r2SCAN+rVV10 gives C16H12CuN8 in C2/c a distance between the nearest carbon and hydrogen atoms of 1.08 angstrom, a distance between the nearest carbon and nitrogen atoms of 1.17 angstrom, a shortest C–C distance of 1.38 angstrom and a distance between the nearest copper and nitrogen atoms of 1.98 angstrom.

r²SCAN predicts that NiFeLaSi₂ in #119 has a distance between the nearest iron and silicon atoms of 2.34 angstrom, a distance between the nearest nickel and silicon atoms of 2.34 angstrom and a distance between the nearest lanthanum and silicon atoms of 3.20 angstrom.

r²SCAN predicts that Bi₂Ge₂O₇ in #12 has a distance between the nearest germanium and oxygen atoms of 1.74 angstrom and a distance between the nearest bismuth and oxygen atoms of 2.29 angstrom.

r²SCAN gives TiTaNiPd in P4mm a distance between the nearest tantalum and nickel atoms of 2.55 angstrom and a distance between the nearest titanium and palladium atoms of 2.64 angstrom.

r²SCAN gives Y4PdGe3 in Pmm2 a shortest Ge–Ge distance of 2.71 angstrom, a distance between the nearest palladium and germanium atoms of 2.72 angstrom, a distance between the nearest yttrium and germanium atoms of 2.96 angstrom and a distance between the nearest yttrium and palladium atoms of 2.97 angstrom.

r2SCAN+U predicts that CrMn₂Li₃O₆ in #12 has a distance between the nearest manganese and oxygen atoms of 1.89 angstrom, a distance between the nearest chromium and oxygen atoms of 1.96 angstrom and a distance between the nearest lithium and oxygen atoms of 2.02 angstrom.

r²SCAN gives V₂Ta₄Ge₃C₃ in #15 a distance between the nearest vanadium and carbon atoms of 2.08 angstrom, a distance between the nearest tantalum and carbon atoms of 2.17 angstrom and a distance between the nearest vanadium and germanium atoms of 2.64 angstrom.

r2SCAN+rVV10 gives Fr₃Br₂Cl in #164 a distance between the nearest francium and chlorine atoms of 3.55 angstrom and a distance between the nearest francium and bromine atoms of 3.67 angstrom.

r²SCAN gives Ta₂La₃O₂N₅ in #139 a distance between the nearest tantalum and nitrogen atoms of 1.98 angstrom, a distance between the nearest tantalum and oxygen atoms of 2.23 angstrom, a distance between the nearest lanthanum and oxygen atoms of 2.35 angstrom and a distance between the nearest lanthanum and nitrogen atoms of 2.59 angstrom.

r²SCAN gives Fe₃Hf₅ in #123 a distance between the nearest hafnium and iron atoms of 2.70 angstrom.

r²SCAN gives Ga₂PdFe in #123 a distance between the nearest iron and gallium atoms of 2.52 angstrom and a distance between the nearest palladium and gallium atoms of 2.68 angstrom.

r²SCAN predicts that InPtPdLa in #160 has a distance between the nearest platinum and indium atoms of 2.75 angstrom, a distance between the nearest palladium and indium atoms of 2.77 angstrom and a distance between the nearest lanthanum and palladium atoms of 3.04 angstrom.

r²SCAN predicts that HgMg₂Cs₃F₉ in #164 has a distance between the nearest magnesium and fluorine atoms of 2.04 angstrom, a distance between the nearest mercury and fluorine atoms of 2.34 angstrom and a distance between the nearest cesium and fluorine atoms of 3.01 angstrom.

r2SCAN+rVV10 predicts that C28H14Cl2N4 in P-1 has a distance between the nearest carbon and hydrogen atoms of 1.08 angstrom, a distance between the nearest carbon and nitrogen atoms of 1.17 angstrom, a shortest C–C distance of 1.36 angstrom and a distance between the nearest carbon and chlorine atoms of 1.72 angstrom.

r2SCAN+rVV10 predicts that Mg₃Rb₂Br₈ in #12 has a distance between the nearest magnesium and bromine atoms of 2.63 angstrom and a distance between the nearest rubidium and bromine atoms of 3.32 angstrom.

r²SCAN predicts that Ti2Ta5 in I4/mmm has a shortest Ta–Ta distance of 2.84 angstrom and a distance between the nearest titanium and tantalum atoms of 2.85 angstrom.